- Li2AgUO4 [I4/mmm]: r2SCAN+U formation energy from the elements -2.4 eV per atom
- Zr2Te4O11Br2 [P-1, #2]: r2SCAN+rVV10 formation energy from the elements -1.9 eV per atom
- Hf2Ti2Nb3H [I-4m2, #119]: r²SCAN formation energy from the elements 0.0 eV per atom
- NiGeS [Pca21, #29]: r²SCAN formation energy from the elements -0.4 eV per atom
- Sc2SnN [P63/mmc, #194]: r²SCAN formation energy from the elements -1.4 eV per atom
- Li4WO5 [P-1]: HSE formation energy from the elements -2.2 eV per atom
- AgCd(NO2)3 [R3, #146]: r²SCAN formation energy from the elements -0.3 eV per atom
- LiRhO3 [R3c]: r²SCAN formation energy from the elements -1.2 eV per atom
- NaMgAs [P4/nmm, #129]: r2SCAN+rVV10 formation energy from the elements -0.8 eV per atom
- CsNa4Bi4 [P4/mmm, #123]: r2SCAN+rVV10 formation energy from the elements -0.3 eV per atom
- RbK2Li(SO4)2 [P-3m1, #164]: r²SCAN formation energy from the elements -2.0 eV per atom
- Sc2Mo [I4/mmm, #139]: r²SCAN formation energy from the elements 0.2 eV per atom